{"formula": "Ba3SrO3", "sg": "R3m", "xc": "PBEsol", "theoretical bandgap [eV]": 0.24}
{"formula": "Mn3HgS3Te", "sg": "Pmm2", "xc": "r2SCAN", "remark": "not the ground state", "formation energy per atom [eV/atom]": -0.76}
{"formula": "ordered Mg0.5Cd0.25Zn0.25Te", "sg": "Amm2", "xc": "PET-OMAD-S+D3(BJ) (machine-learned potential)", "Voigt–Reuss–Hill shear modulus [GPa]": 13.21, "Young's modulus E in the Hill approximation [GPa]": 35.92, "ν (Hill average)": 0.360, "longitudinal wave velocity of the polycrystalline aggregate [km s⁻¹]": 3.495, "speed of sound (shear waves, polycrystal) [km s⁻¹]": 1.635, "elastic-constant Debye temperature TD [K]": 174.5}
{"formula": "Ta2W2O11", "sg": "R-3m", "xc": "MACE-MPA-0+D3(BJ) (machine-learned potential)", "softest optical mode frequency at q = 0 (negative if unstable) [1/cm]": 39.59}
{"formula": "LaMg6Al2", "sg": "P4/mmm", "xc": "HSE06", "remark": "doubtful", "electronic DOS in a window of about ±0.2 eV centered on the Fermi energy [states/eV per atom]": 0.302}
{"formula": "ordered CsBaAs0.5Sb0.5", "sg": "P4mm", "xc": "TM", "theoretical lowest direct bandgap [eV]": 1.037}
{"formula": "stannite-type Cu2ZnGeSe4", "case": "+2% biaxial strain parallel to (001), zero out-of-plane strain", "xc": "PBEsol", "softest optical mode frequency at q = 0 (negative if unstable) [1/cm]": 63.27}
{"formula": "Na2ScSbS4", "sg": "P2/m", "xc": "PBEsol", "softest optical mode frequency at q = 0 (negative if unstable) [1/cm]": 79.98, "one-third of the trace of the high-frequency dielectric tensor": 8.018, "long-wavelength index of refraction (isotropic average)": 2.832}
{"formula": "Zr2Ru3In", "sg": "P4/mmm", "xc": "r2SCAN", "electronic DOS in a window of about ±0.2 eV centered on the Fermi energy [states/eV per atom]": 0.379, "intraband plasma frequency ωp (isotropic average) [eV]": 4.687, "ωp (basal plane) [eV]": 4.722, "c-axis unscreened plasma energy [eV]": 4.615, "ρ × λ (directional average) [10⁻¹⁶ Ω m²]": 14.26, "basal-plane ρλ [10⁻¹⁶ Ω m²]": 15.63}
{"formula": "Nb2TaMo", "sg": "C2/m", "xc": "PBEsol", "volume [Å^3/atom]": 16.9}
{"formula": "orthorhombic Sb2Se3", "sg": "Pnma", "xc": "sX-LDA", "theoretical lowest direct bandgap [eV]": 1.190, "experiment": "smallest direct gap = 1.17 eV (orthorhombic, 298 K)"}
{"formula": "ordered Ge0.5Si0.5C", "sg": "P-4m2", "case": "(001) biaxial strain, ε = -1.2%", "xc": "PBEsol+D3(BJ)", "theoretical bandgap [eV]": 1.24}
{"formula": "Fr2NbSeCl5", "sg": "I4mm", "case": "+3% strain along [001], no Poisson relaxation", "xc": "HSE06", "theoretical bandgap [eV]": 2.71}
{"formula": "ZrTiAl6", "sg": "P4/mmm", "xc": "PBEsol", "ρ(300 K) [micro-ohm cm]": 11.0}
{"formula": "Ti2PtPdSi2", "sg": "Pmn21", "xc": "WC", "remark": "doubtful: it includes the strain energy of another functional's geometry", "formation energy per atom [eV/atom]": -0.98}
{"formula": "ScAl3N4", "sg": "Pm", "xc": "PBEsol on HSE06 bands + SOC", "direction-averaged μe at 300 K [cm² V⁻¹ s⁻¹]": 409.5, "electron mobility μn (avg. in strained plane, T = 300 K) [cm² V⁻¹ s⁻¹]": 502.8, "electron mobility perpendicular to the strained plane at 300 K [cm² V⁻¹ s⁻¹]": 222.9}
{"formula": "YRh2Ga2", "sg": "Fmmm", "xc": "PET-MAD-S 1.6 (machine-learned potential)", "volume [Å^3/atom]": 17.5}
{"formula": "NaLiCdO2", "sg": "C2/m", "xc": "r2SCAN", "formation energy per atom [eV/atom]": -1.50}
{"formula": "ZnAlBiTe", "sg": "R3m", "xc": "OFR2", "conduction-band effective mass [m_e]": 0.04}
{"formula": "SrV2PdS8", "sg": "P-3", "xc": "LDA+U", "remark": "doubtful", "one-third of the trace of the high-frequency dielectric tensor": 17.20, "long-wavelength index of refraction (isotropic average)": 4.148}
{"formula": "Be3ZnSeTe3", "sg": "R3m", "xc": "SevenNet-l3i5 (machine-learned potential)", "volume [Å^3/atom]": 23.1}
{"formula": "Ni6AlAs", "sg": "P4/mmm", "xc": "r2SCAN", "e-ph resistivity at 300 K (I ∥ ab) [micro-ohm cm]": 37.64, "c-axis electron-phonon resistivity at 300 K [micro-ohm cm]": 41.00, "e-ph coupling constant": 0.151, "electron mean free path (EMFP) at 300 K [nm]": 6.490}
{"formula": "NbS", "sg": "I41md", "xc": "PBEsol", "remark": "without LO-TO splitting", "highest optical phonon frequency at Γ [1/cm]": 381}
{"formula": "KScIn2Br6", "sg": "R3", "xc": "PET-OMat-S (machine-learned potential)", "elastic stiffness coefficient c44 [GPa]": 5.22, "ν (Hill average)": 0.378, "longitudinal wave velocity of the polycrystalline aggregate [km s⁻¹]": 2.138, "speed of sound (shear waves, polycrystal) [km s⁻¹]": 0.946, "elastic-constant Debye temperature TD [K]": 94.67}
{"formula": "Au3NbTe4", "sg": "P-43m", "xc": "LDA", "compression modulus [GPa]": 35}
{"formula": "Sr2FeAuO6", "sg": "R-3", "xc": "AM05", "remark": "not the ground state; doubtful: it includes the strain energy of another functional's geometry", "formation energy per atom [eV/atom]": -1.60}
{"formula": "Ag2AuZn3", "sg": "R-3m", "xc": "MACE-MPA-0 (machine-learned potential)", "volume [Å^3/atom]": 16.6}
{"formula": "Cs2PdSe2", "sg": "Immm", "xc": "MS1", "volume [Å^3/atom]": 33.5}
{"formula": "Zr3PbO8", "sg": "C222", "xc": "HSE06", "remark": "doubtful", "harmonic mean of the directional hole effective masses [m_e]": 2.153}
{"formula": "AgLiMgO2", "sg": "C2/m", "case": "lattice parameters set to KLiMgO2 values", "xc": "PBEsol", "electronic DOS in a window of about ±0.2 eV centered on the Fermi energy [states/eV per atom]": 0.270}
{"formula": "Zn4SeS3Br4", "sg": "P1", "xc": "r²SCAN+D3(BJ)", "volume [Å^3/atom]": 24.1}
{"formula": "PtZn2Ge", "sg": "P63/mmc", "xc": "PBEsol", "volume [Å^3/atom]": 15.7}